Simulation summary

[DFT (PBEsol)] HfO2 (hafnia) (space group P42/nmc), zirconium incorporated on the hafnium sublattice (Zr_Hf), 1-in-8 replacement: a-axis lattice constant = 3.557 angstrom, length of lattice vector c = 5.137 angstrom, doped-site bond distance d_avg, averaged over the 4 nearest neighbours = 2.078 angstrom, volumetric strain based on volume per atom = 0.360 %
[DFT (PBEsol)] NiPt, (110) film, about 8 Å thick ({100} on the underlying cubic axes): a-axis lattice constant = 3.575 angstrom, b-axis length = 3.788 angstrom, average nearest-neighbor distance = 2.556 angstrom, distance between the outermost atomic planes = 5.622 angstrom